DFT results

At the r²SCAN level, the (10-11) surface of R8 Ge (space group R-3) shows a γ_surf of 0.8 J/m2. When Ge (Fd-3m) is measured, the surface energy is 1.06 J/m² ({111} implied).

According to r²SCAN, a (100) slab of Si6Sr (space group Cmcm) has a γ_surf of 0.8 J/m2.

At the r²SCAN level, a (111) slab of cubic zirconium oxysulfide shows a γ_surf of 0.9 J/m2.

At the r²SCAN level, a (132) slab of B2O7Ti2 (space group C2/m) shows a γ_surf of 0.6 J/m2.

At the r²SCAN level, a (100) slab of Mn6PdTa (space group Amm2) shows a γ_surf of 1.7 J/m2.

At the r²SCAN+rVV10 level, the (221) surface of HgZn3Se3S (space group Cm) shows a γ_surf of 0.5 J/m2.

According to r²SCAN, the (120) surface of B2O3 (space group Pbcn) has a γ_surf of 0.6 J/m2. In the lab, B2O3 (phase not stated) shows a mean surface energy of 0.096 J/m² (solid).

At the r²SCAN+rVV10 level, a (212) slab of Cu3Ga2In3P2S6 (space group P-42c) (remark: may be polar) shows a γ_surf of 0.9 J/m2.